Relaxed structures from a DFT study of interstitial Au at the Frank partial of interstitial type in Si (Fd-3m)

They can include metastable forms and reference structures, such as a clean host or a free molecule. Learned potentials proposed many of the starting structures, and made any amorphous part.

The defect in the dipole's cell (AuSi624, net moment 1 μB), relaxed in r2SCAN:
625
Lattice="20.0514 -20.3168 -0.0005 20.2121 20.3168 -0.0013 0 0 15.3992" pbc="T T T"
Si 25.354 -12.419 0.012
Si 25.368 -10.081 0.042
Si 18.653 -9.759 0.018
Si 14.126 -9.146 0.011
Si 20.899 -9.022 0.032
Si 14.142 -6.757 0.046
Si 29.928 -6.672 0.05
Si 29.946 -4.311 0.034
Si 25.576 6.822 0.045
Si 18.805 9.02 0.035
Si 25.585 9.212 0.005
Si 21.052 9.775 0.018
Si 14.329 10.041 0.044
Si 14.338 12.385 0.006
Si 27.655 -9.567 0.078
Si 27.648 -7.194 0.078
Si 20.92 -6.673 0.064
Si 23.197 -6 0.076
Si 16.378 -5.893 0.063
Si 23.233 -3.625 0.105
Si 16.393 -3.514 0.11
Si 25.516 -2.943 0.117
Si 11.807 -2.801 0.12
Si 18.671 -2.74 0.111
Si 21.069 2.748 0.121
Si 27.923 2.807 0.123
Si 23.356 3.531 0.121
Si 16.472 3.598 0.128
Si 23.351 5.917 0.066
Si 16.511 5.974 0.09
Si 9.785 6.54 0.119
Si 18.789 6.667 0.072
Si 12.053 7.112 0.1
Si 12.051 9.487 0.07
Si 25.468 -0.516 0.207
Si 18.718 -0.367 0.172
Si 20.989 0.373 0.16
Si 14.183 2.886 0.157
Si 9.762 4.147 0.17
Si 27.7 0.225 0.338
Si 14.192 0.469 0.27
Si 11.924 -0.293 0.424
Si 31.341 1.398 1.424
Si 8.283 -1.328 1.473
Si 5.994 -1.129 1.602
Si 33.62 1.157 1.623
Si 33.637 -1.105 1.74
Si 5.938 1.13 1.659
Si 3.825 1.952 1.75
Si 19.69 -19.145 1.782
Si 6.378 -4.745 1.849
Si 8.501 -3.619 1.846
Si 35.76 -1.936 1.774
Si 37.747 1.978 1.78
Si 22.112 16.017 1.844
Si 22.043 18.358 1.752
Si 19.888 19.161 1.783
Si 24.113 -16.069 1.875
Si 17.547 -15.995 1.86
Si 19.744 -15.213 1.869
Si 26.442 -13.27 1.938
Si 13.098 -13.17 1.881
Si 19.744 -12.884 1.906
Si 15.279 -12.211 1.898
Si 21.978 -12.17 1.919
Si 15.283 -9.855 1.932
Si 10.819 -9.535 1.901
Si 17.511 -9.012 1.947
Si 10.86 -7.162 1.893
Si 33.322 -4.747 1.873
Si 35.609 -4.246 1.862
Si 31.217 3.7 1.88
Si 6.36 4.726 1.898
Si 33.328 4.819 1.857
Si 28.863 7.265 1.907
Si 22.204 9.037 1.946
Si 28.893 9.639 1.899
Si 24.428 9.907 1.93
Si 17.7 12.157 1.919
Si 24.43 12.264 1.893
Si 19.932 12.889 1.9
Si 13.248 13.24 1.926
Si 26.61 13.248 1.875
Si 19.92 15.221 1.861
Si 28.744 -10.475 2.009
Si 21.995 -9.84 1.954
Si 24.268 -9.236 1.97
Si 31.01 -7.567 1.982
Si 24.276 -6.885 1.995
Si 17.526 -6.652 1.984
Si 26.551 -6.306 2.009
Si 12.988 -6.011 1.974
Si 19.787 -5.889 1.995
Si 26.571 -3.926 2.017
Si 12.977 -3.58 2.035
Si 19.82 -3.524 2.031
Si 28.869 -3.451 1.954
Si 22.107 -2.807 2.039
Si 15.242 -2.73 2.044
Si 19.911 3.528 2.04
Si 26.792 3.658 2.018
Si 19.935 5.893 2
Si 26.743 6.09 1.966
Si 13.121 6.19 2.033
Si 22.197 6.673 1.986
Si 15.4 6.818 2.011
Si 8.697 7.468 2.029
Si 15.416 9.182 1.975
Si 17.689 9.819 1.956
Si 10.967 10.387 1.996
Si 28.703 -1.113 2.092
Si 22.12 -0.423 2.088
Si 24.379 0.331 2.11
Si 17.592 0.421 2.113
Si 24.529 2.741 2.054
Si 17.619 2.797 2.058
Si 10.801 3.146 2.13
Si 13.083 3.786 2.072
Si 15.322 -0.338 2.171
Si 10.88 0.713 2.426
Si 30.587 -0.12 2.964
Si 8.82 -0.064 3.335
Si 5.012 -1.915 3.549
Si 32.363 -1.577 3.633
Si 7.143 1.596 3.577
Si 34.527 1.953 3.601
Si 20.729 -18.346 3.696
Si 2.853 -1.155 3.659
Si 36.751 -1.136 3.704
Si 2.818 1.156 3.673
Si 36.699 1.178 3.69
Si 18.853 18.364 3.71
Si 20.822 -16.006 3.788
Si 23.041 -15.275 3.803
Si 16.455 -15.224 3.79
Si 23.072 -12.965 3.842
Si 16.426 -12.9 3.825
Si 18.639 -12.105 3.835
Si 11.987 -10.148 3.83
Si 7.574 -7.671 3.805
Si 9.712 -6.515 3.81
Si 5.17 -4.201 3.764
Si 9.728 -4.128 3.794
Si 32.219 -3.898 3.78
Si 7.447 3.876 3.82
Si 34.491 4.252 3.791
Si 30.074 6.745 3.832
Si 32.193 7.83 3.815
Si 27.747 10.284 3.828
Si 21.049 12.117 3.827
Si 23.259 12.934 3.813
Si 16.604 12.964 3.839
Si 16.619 15.282 3.8
Si 23.215 15.254 3.772
Si 18.834 16.018 3.78
Si 25.353 -12.42 3.865
Si 25.366 -10.083 3.895
Si 18.645 -9.766 3.871
Si 27.654 -9.571 3.932
Si 14.146 -9.119 3.863
Si 20.891 -9.034 3.884
Si 27.647 -7.2 3.935
Si 14.152 -6.737 3.897
Si 20.91 -6.688 3.918
Si 29.924 -6.672 3.914
Si 23.184 -6.032 3.929
Si 16.388 -5.882 3.916
Si 29.931 -4.314 3.908
Si 30.136 4.422 3.855
Si 23.357 5.917 3.912
Si 16.51 5.975 3.939
Si 18.789 6.668 3.921
Si 25.585 6.81 3.896
Si 18.806 9.02 3.883
Si 25.592 9.203 3.857
Si 12.047 9.494 3.93
Si 21.053 9.775 3.867
Si 14.326 10.047 3.896
Si 14.33 12.393 3.86
Si 23.219 -3.667 3.957
Si 16.401 -3.506 3.962
Si 25.499 -3.014 3.969
Si 11.806 -2.802 3.971
Si 18.682 -2.734 3.966
Si 25.407 -0.6 4.046
Si 18.742 -0.363 4.031
Si 21.025 0.376 4.026
Si 21.074 2.749 3.966
Si 14.182 2.888 4.008
Si 28.11 3.226 3.955
Si 23.358 3.532 3.958
Si 16.471 3.6 3.979
Si 9.763 4.15 4.02
Si 9.784 6.542 3.971
Si 12.052 7.118 3.954
Si 27.707 -0.543 4.122
Si 14.187 0.471 4.123
Si 11.922 -0.293 4.276
Si 29.277 1.206 4.383
Si 8.283 -1.329 5.323
Si 5.994 -1.13 5.451
Si 5.938 1.129 5.507
Si 33.438 1.181 5.469
Si 19.704 -19.145 5.612
Si 35.684 -1.906 5.615
Si 33.535 -1.077 5.579
Si 3.825 1.952 5.596
Si 37.765 1.981 5.599
Si 22.052 18.355 5.59
Si 19.901 19.161 5.612
Si 24.114 -16.068 5.724
Si 17.552 -15.994 5.706
Si 19.748 -15.207 5.716
Si 10.861 -7.16 5.748
Si 6.378 -4.747 5.697
Si 33.299 -4.73 5.729
Si 35.585 -4.224 5.713
Si 8.5 -3.62 5.696
Si 6.361 4.727 5.749
Si 33.368 4.883 5.749
Si 24.43 12.264 5.74
Si 19.933 12.889 5.747
Si 26.611 13.247 5.724
Si 19.919 15.221 5.706
Si 22.113 16.015 5.69
Si 26.443 -13.268 5.789
Si 13.111 -13.121 5.753
Si 19.751 -12.877 5.755
Si 15.293 -12.187 5.761
Si 21.986 -12.158 5.771
Si 15.292 -9.836 5.79
Si 22.008 -9.826 5.806
Si 10.821 -9.532 5.758
Si 24.285 -9.214 5.824
Si 17.519 -9 5.802
Si 17.535 -6.641 5.838
Si 12.989 -6.01 5.827
Si 19.798 -5.878 5.849
Si 31.16 1.583 5.782
Si 19.937 5.893 5.847
Si 26.744 6.101 5.835
Si 22.199 6.673 5.831
Si 28.861 7.282 5.769
Si 22.206 9.037 5.794
Si 15.416 9.183 5.824
Si 28.892 9.65 5.762
Si 17.689 9.818 5.803
Si 24.43 9.907 5.778
Si 17.7 12.156 5.763
Si 13.239 13.254 5.78
Si 28.744 -10.471 5.864
Si 31 -7.543 5.856
Si 24.309 -6.856 5.85
Si 26.59 -6.26 5.865
Si 26.662 -3.867 5.877
Si 12.977 -3.579 5.887
Si 19.838 -3.513 5.885
Si 28.967 -3.321 5.855
Si 22.132 -2.796 5.891
Si 15.243 -2.729 5.894
Si 24.55 2.749 5.868
Si 17.622 2.798 5.905
Si 19.914 3.529 5.885
Si 26.803 3.672 5.896
Si 13.082 3.788 5.923
Si 31.229 3.886 5.857
Si 13.12 6.191 5.884
Si 15.399 6.819 5.86
Si 8.699 7.471 5.881
Si 10.963 10.404 5.859
Si 22.192 -0.413 5.953
Si 15.323 -0.338 6.019
Si 24.486 0.341 5.997
Si 17.595 0.422 5.961
Si 10.8 3.147 5.98
Au 28.876 -0.919 6.209
Si 10.876 0.714 6.277
Si 8.817 -0.064 7.186
Si 5.009 -1.915 7.397
Si 7.14 1.596 7.426
Si 34.561 1.956 7.38
Si 20.729 -18.344 7.537
Si 2.85 -1.155 7.503
Si 36.77 -1.133 7.515
Si 30.73 0.112 7.53
Si 2.817 1.156 7.518
Si 36.728 1.182 7.5
Si 18.866 18.363 7.53
Si 20.825 -16.004 7.635
Si 16.482 -15.217 7.646
Si 5.17 -4.202 7.612
Si 9.726 -4.126 7.645
Si 32.43 -1.567 7.56
Si 16.619 15.282 7.635
Si 23.215 15.253 7.62
Si 18.835 16.018 7.623
Si 23.044 -15.271 7.652
Si 23.078 -12.96 7.692
Si 16.442 -12.892 7.679
Si 25.359 -12.411 7.715
Si 18.655 -12.091 7.687
Si 11.966 -10.178 7.69
Si 25.377 -10.071 7.747
Si 18.663 -9.749 7.722
Si 14.131 -9.133 7.718
Si 20.912 -9.007 7.735
Si 7.571 -7.663 7.659
Si 14.146 -6.747 7.75
Si 9.711 -6.511 7.663
Si 32.231 -3.881 7.667
Si 7.447 3.875 7.67
Si 34.529 4.249 7.652
Si 29.985 6.693 7.724
Si 32.142 7.785 7.683
Si 18.807 9.02 7.73
Si 25.587 9.216 7.712
Si 21.054 9.775 7.714
Si 14.326 10.048 7.745
Si 27.743 10.295 7.687
Si 21.049 12.117 7.674
Si 14.331 12.394 7.705
Si 23.259 12.932 7.661
Si 16.606 12.964 7.681
Si 27.663 -9.552 7.786
Si 27.662 -7.175 7.792
Si 20.945 -6.653 7.768
Si 29.931 -6.618 7.804
Si 23.228 -5.971 7.777
Si 16.383 -5.886 7.766
Si 29.932 -4.238 7.809
Si 23.297 -3.588 7.804
Si 16.4 -3.508 7.811
Si 25.605 -2.898 7.805
Si 11.805 -2.801 7.821
Si 18.682 -2.734 7.813
Si 21.083 2.75 7.806
Si 23.372 3.53 7.79
Si 16.471 3.6 7.826
Si 29.969 4.341 7.753
Si 23.357 5.917 7.757
Si 16.511 5.975 7.787
Si 9.785 6.543 7.821
Si 18.79 6.668 7.768
Si 25.579 6.828 7.753
Si 12.052 7.12 7.805
Si 12.047 9.497 7.783
Si 25.743 -0.467 7.889
Si 18.746 -0.363 7.873
Si 21.033 0.375 7.861
Si 14.182 2.886 7.856
Si 27.963 2.941 7.859
Si 9.763 4.15 7.871
Si 14.186 0.47 7.97
Si 11.92 -0.293 8.125
Si 28.072 0.451 8.135
Si 8.278 -1.328 9.174
Si 5.989 -1.13 9.3
Si 33.693 1.169 9.344
Si 33.716 -1.095 9.426
Si 5.934 1.13 9.355
Si 31.417 1.419 9.361
Si 3.82 1.953 9.444
Si 37.765 1.985 9.435
Si 22.046 18.357 9.433
Si 19.703 -19.144 9.452
Si 6.376 -4.743 9.549
Si 8.498 -3.618 9.547
Si 35.818 -1.944 9.462
Si 22.113 16.017 9.536
Si 19.892 19.161 9.453
Si 24.115 -16.068 9.573
Si 17.568 -15.99 9.56
Si 19.761 -15.203 9.568
Si 26.446 -13.266 9.638
Si 13.098 -13.168 9.597
Si 19.761 -12.871 9.606
Si 15.281 -12.207 9.607
Si 21.996 -12.147 9.62
Si 15.287 -9.851 9.637
Si 10.814 -9.53 9.614
Si 17.517 -9.005 9.65
Si 10.859 -7.159 9.601
Si 33.323 -4.74 9.587
Si 35.614 -4.248 9.567
Si 31.205 3.727 9.611
Si 6.362 4.728 9.598
Si 33.329 4.825 9.581
Si 28.828 7.303 9.646
Si 22.204 9.036 9.643
Si 28.881 9.666 9.626
Si 24.425 9.911 9.633
Si 17.701 12.156 9.608
Si 24.427 12.267 9.594
Si 19.934 12.888 9.594
Si 13.252 13.248 9.633
Si 26.608 13.251 9.578
Si 19.92 15.22 9.551
Si 28.749 -10.467 9.713
Si 22.021 -9.812 9.656
Si 24.297 -9.19 9.672
Si 31.009 -7.538 9.711
Si 24.325 -6.826 9.7
Si 17.536 -6.644 9.685
Si 26.607 -6.215 9.715
Si 12.986 -6.01 9.678
Si 19.801 -5.875 9.694
Si 26.652 -3.803 9.741
Si 12.976 -3.579 9.736
Si 19.844 -3.511 9.728
Si 22.14 -2.786 9.729
Si 15.241 -2.73 9.742
Si 24.516 2.756 9.731
Si 19.917 3.528 9.728
Si 19.936 5.893 9.695
Si 26.728 6.102 9.691
Si 13.123 6.186 9.731
Si 22.198 6.671 9.679
Si 15.401 6.818 9.709
Si 8.7 7.474 9.731
Si 15.418 9.182 9.671
Si 17.691 9.818 9.651
Si 10.967 10.406 9.713
Si 28.923 -3.147 9.76
Si 22.211 -0.409 9.77
Si 24.515 0.349 9.788
Si 17.593 0.422 9.802
Si 17.624 2.797 9.751
Si 10.8 3.145 9.829
Si 26.75 3.668 9.755
Si 13.084 3.784 9.771
Si 15.322 -0.338 9.865
Si 10.873 0.713 10.127
Si 28.847 -0.679 10.156
Si 8.812 -0.062 11.036
Si 30.863 0.086 11.146
Si 5.001 -1.912 11.247
Si 7.131 1.595 11.277
Si 34.661 1.961 11.29
Si 20.723 -18.344 11.386
Si 32.535 -1.576 11.352
Si 2.84 -1.155 11.354
Si 36.816 -1.139 11.387
Si 2.812 1.156 11.367
Si 36.804 1.176 11.373
Si 18.901 18.356 11.395
Si 20.832 -16.004 11.487
Si 23.049 -15.27 11.502
Si 16.478 -15.214 11.489
Si 23.082 -12.957 11.541
Si 16.442 -12.892 11.525
Si 18.654 -12.092 11.534
Si 11.963 -10.2 11.534
Si 7.566 -7.658 11.515
Si 9.707 -6.51 11.515
Si 5.167 -4.197 11.463
Si 9.724 -4.125 11.496
Si 32.251 -3.873 11.508
Si 7.445 3.873 11.52
Si 29.97 4.221 11.542
Si 34.524 4.252 11.49
Si 29.992 6.61 11.537
Si 32.132 7.755 11.52
Si 27.732 10.301 11.546
Si 21.048 12.117 11.524
Si 23.255 12.938 11.512
Si 16.615 12.954 11.535
Si 16.637 15.269 11.493
Si 23.212 15.257 11.469
Si 18.849 16.013 11.476
Si 25.362 -12.405 11.563
Si 25.38 -10.063 11.594
Si 18.66 -9.752 11.57
Si 27.666 -9.543 11.631
Si 14.127 -9.144 11.563
Si 20.908 -9.01 11.582
Si 27.664 -7.161 11.636
Si 14.144 -6.755 11.596
Si 20.935 -6.659 11.616
Si 29.926 -6.58 11.633
Si 23.215 -5.977 11.626
Si 16.381 -5.89 11.612
Si 23.346 5.916 11.612
Si 16.512 5.974 11.636
Si 18.791 6.667 11.618
Si 25.568 6.818 11.61
Si 18.806 9.02 11.58
Si 25.581 9.211 11.567
Si 12.053 9.481 11.624
Si 21.053 9.774 11.564
Si 14.33 10.042 11.595
Si 14.34 12.387 11.557
Si 29.94 -4.174 11.654
Si 23.262 -3.6 11.658
Si 16.398 -3.511 11.657
Si 25.548 -2.894 11.672
Si 11.805 -2.801 11.671
Si 18.681 -2.736 11.655
Si 18.744 -0.365 11.709
Si 21.03 0.375 11.689
Si 21.066 2.749 11.66
Si 14.185 2.885 11.705
Si 27.913 2.854 11.682
Si 23.344 3.53 11.652
Si 16.475 3.599 11.675
Si 9.761 4.147 11.72
Si 9.785 6.539 11.669
Si 12.054 7.109 11.652
Si 25.542 -0.467 11.789
Si 14.186 0.469 11.817
Si 11.92 -0.294 11.974
Si 27.785 0.318 11.975
Si 8.273 -1.326 13.023
Si 31.389 1.391 13.058
Si 5.982 -1.129 13.152
Si 5.926 1.13 13.209
Si 33.671 1.163 13.186
Si 19.727 -19.146 13.319
Si 35.822 -1.944 13.317
Si 33.718 -1.101 13.283
Si 3.809 1.951 13.298
Si 37.798 1.984 13.312
Si 22.053 18.356 13.297
Si 19.902 19.16 13.323
Si 24.113 -16.071 13.425
Si 17.566 -15.99 13.405
Si 19.759 -15.204 13.415
Si 13.092 -13.18 13.437
Si 10.86 -7.168 13.446
Si 6.372 -4.737 13.401
Si 33.328 -4.743 13.432
Si 35.619 -4.249 13.415
Si 8.496 -3.615 13.397
Si 31.202 3.688 13.429
Si 6.36 4.726 13.447
Si 33.319 4.811 13.419
Si 24.423 12.272 13.443
Si 19.936 12.886 13.448
Si 26.603 13.259 13.429
Si 19.926 15.218 13.407
Si 22.117 16.016 13.392
Si 26.443 -13.269 13.486
Si 19.76 -12.873 13.453
Si 15.275 -12.214 13.451
Si 21.993 -12.152 13.468
Si 15.282 -9.859 13.483
Si 22.015 -9.818 13.503
Si 10.814 -9.544 13.455
Si 24.291 -9.2 13.52
Si 17.51 -9.012 13.497
Si 31.014 -7.557 13.523
Si 24.312 -6.837 13.547
Si 17.526 -6.652 13.533
Si 12.986 -6.016 13.524
Si 19.788 -5.885 13.543
Si 19.934 5.893 13.548
Si 26.732 6.066 13.533
Si 22.195 6.671 13.535
Si 28.843 7.252 13.467
Si 22.201 9.037 13.496
Si 15.42 9.178 13.522
Si 28.889 9.63 13.458
Si 17.692 9.814 13.503
Si 24.42 9.917 13.482
Si 10.967 10.393 13.54
Si 17.705 12.151 13.464
Si 13.255 13.244 13.479
Si 28.746 -10.472 13.557
Si 26.594 -6.231 13.562
Si 26.628 -3.823 13.583
Si 12.976 -3.583 13.584
Si 19.821 -3.522 13.578
Si 28.906 -3.185 13.611
Si 22.106 -2.798 13.584
Si 15.241 -2.732 13.59
Si 22.122 -0.419 13.637
Si 17.594 0.42 13.647
Si 24.489 2.744 13.591
Si 17.622 2.796 13.605
Si 19.914 3.527 13.587
Si 26.745 3.617 13.598
Si 13.085 3.782 13.621
Si 13.124 6.183 13.581
Si 15.402 6.815 13.559
Si 8.698 7.469 13.577
Si 15.323 -0.34 13.711
Si 24.376 0.341 13.67
Si 10.801 3.144 13.678
Si 28.811 -0.73 13.928
Si 10.877 0.712 13.976
Si 8.815 -0.062 14.884
Si 30.83 0.106 14.87
Si 5.003 -1.911 15.104
Si 7.136 1.596 15.124
Si 34.631 1.955 15.137
Si 32.48 -1.579 15.18
Si 2.842 -1.154 15.215
Si 2.81 1.157 15.23
Si 36.779 1.174 15.224
Si 20.72 -18.347 15.259
Si 20.822 -16.006 15.339
Si 16.476 -15.218 15.333
Si 5.167 -4.197 15.317
Si 9.726 -4.126 15.342
Si 32.238 -3.887 15.346
Si 36.794 -1.14 15.253
Si 34.523 4.249 15.329
Si 16.635 15.271 15.344
Si 23.213 15.256 15.325
Si 18.847 16.013 15.328
Si 18.885 18.358 15.258
Si 23.041 -15.276 15.352
Si 23.073 -12.965 15.391
Si 16.439 -12.896 15.369
Si 18.65 -12.099 15.381
Si 11.963 -10.202 15.379
Si 7.571 -7.666 15.354
Si 9.71 -6.511 15.358
Si 7.446 3.875 15.369
Si 29.981 4.196 15.376
Si 30.001 6.593 15.374
Si 32.134 7.752 15.361
Si 27.742 10.291 15.378
Si 21.047 12.117 15.379
Si 23.256 12.936 15.366
Si 16.612 12.955 15.386
